First-principles data

Compound; Symmetry; Case; Method; Remark; Result; measured
ordered MoS1.25Se0.5Te0.25; Pm; atomically thin sheet, 3-layer slab; rVV10; doubtful; ionization potential 4.32 eV; -
MnFeS3; P2_1/m; -; r²SCAN; doubtful; volume 17.2 Å³ per atom; -
SrMg4Ga2(100) surface; Cmmm; 11.3 Å thick film; HISS; -; density of states within about 0.2 eV of the Fermi level 0.446 states/eV per atom; -
SnSi4C3Ge2; Imm2; atomically thin sheet, 2-layer slab; r2SCAN+rVV10; doubtful; work function 4.35 eV; -
Ba2BiNbO6; I4/m; neutral Nb vacancy, 40-atom cell; r2SCAN+D3(BJ); doubtful: a missing or small moment may come from starting with too little spin, or none; calculated gap between filled and empty levels 0.000 eV; -
ordered In0.875Al0.125; Fm-3m; neutral Vac_Al center, 32-atom supercell; HSE06; doubtful; density of states within about 0.4 eV of the Fermi level 0.513 states/eV per atom; -
Cd3Hg3S4Se2; P3m1; P_Se center (next to 4 Cd), 1 of 6 replaced; PBEsol; -; substitution energy 1.98 eV; -
HfNb3C2N2(010) surface; Cm; 7.7 Å thick film; PET-MAD-S 1.6 (machine-learned potential); -; surface energy 3.18 J/m²; -
Sc3In3Al2N8; P3m1; -; B3LYP; -; "calculated widest gap near the Fermi level 3.238 eV; calculated gap between filled and empty levels 3.238 eV"; -
MnCuGa; P-62m; -; r²SCAN; -; energy of formation -0.16 eV per atom; -
Mg6In8Ga(0001) surface; R-3; 12.2 Å thick film; LDA; doubtful; density of states within about 0.2 eV of the Fermi level 0.353 states/eV per atom; -
Cs2AuCdO; P21/m; (010) surface, 7.3 Å film; HSE06; -; work function 2.40 eV; -
MgLa2Sn9; P4/mmm; neutral Sn vacancy (site 2 of 4), 24-atom cell, from the pure elements; optB86b-vdW; doubtful: it includes the strain energy of another functional's geometry; defect formation energy 1.28 eV; -
2H-YCuO2; P63/mmc; -; HSE06; -; "calculated widest gap near the Fermi level 3.987 eV; calculated gap between filled and empty levels 3.987 eV"; YCuO2 (phase not stated): optical gap = 3.5 eV
La4Ni3Sb8; Fmm2; neutral Vac_Ni center (site 1 of 2), 30-atom supercell, referenced to the pure elements; BEEF-vdW; doubtful: it includes the strain energy of another functional's geometry; defect formation energy 0.52 eV; -
CuInGa3; P21/m; -; HSE06; -; density of states within about 0.2 eV of the Fermi level 0.284 states/eV per atom; -
Cs3LaI6; P4_2/m; Sr_La center, 1 of 4 replaced; PBEsol; -; "net spin moment of the cell 0.979 μB; largest spin moment on one atom 0.124 μB"; -
LaAu2AgAl2; P-3m1; -; PBEsol; without LO-TO splitting; top optical phonon 271 cm⁻¹; -
InRhF6; C2/m; neutral F vacancy (site 2 of 2), 32-atom cell; r2SCAN+D3(BJ); -; "mean outward shift of the defect site's first shell of neighbours 0.181 Å; largest shift of a host atom 0.475 Å"; -
SnPtO4(010) surface; Cmmm; 6.6 Å thick film; r2SCAN+D3(BJ)-ATM; doubtful; work function 6.41 eV; -
Y4RhNi; C2/c; (110) surface, 12.4 Å film; HSE06; -; calculated band gap 0.00 eV; -
Ta7W; Cmmm; -; r²SCAN; -; "lattice constant a 6.582 Å; lattice constant b 13.18 Å; lattice constant c 3.284 Å; density 16.91 g/cm³; mean distance to the nearest neighbour 2.828 Å; mean distance from W to its 8 nearest neighbours 2.806 Å"; -
Ba3TaNbTiO9; P3m1; -; r²SCAN; -; "density 7.204 g/cm³; mean distance to the nearest neighbour 2.186 Å; lattice constant a 5.755 Å; lattice constant c 7.052 Å; mean distance from Ta to its 6 nearest neighbours 2.020 Å; mean distance from Nb to its 6 nearest neighbours 2.049 Å"; -
ordered Zr4NiAl0.5Ga0.5; P422; -; MACE-MPA-0 (machine-learned potential); -; volume 19.7 Å³ per atom; -